First-principles data

- MoBr2 on Si-terminated tetragonal MoSi2(112): rev-vdW-DF2 shortest Mo–Si bond length between adsorbate and surface 2.48 Å, shortest bond from adsorbate Mo to surface Mo 3.22 Å, shortest Br–Si bond length between adsorbate and surface 2.45 Å, Mo–Br bond distance in the adsorbate 2.71 Å